{"formula": "monoclinic Nb3Ta3As2P4", "sg": "Cm", "case": "(001) plane strained biaxially by -2%", "xc": "PET-OMAD-S (machine-learned potential)", "atomic volume [A^3/atom]": 15.7}
{"formula": "FeB-type TiSi", "sg": "Pnma", "case": "+2% biaxial strain in the (001) plane", "xc": "GGA-PBEsol", "atomic volume [A^3/atom]": 14.9}
{"formula": "monoclinic Al2Ga2Sb3As", "sg": "Cm", "xc": "GGA-PBE", "atomic volume [A^3/atom]": 28.4}
{"formula": "InAl4As4Sb", "sg": "Imm2", "case": "-2.4% uniaxial strain along [100]", "xc": "DFT-LDA", "atomic volume [A^3/atom]": 24.3}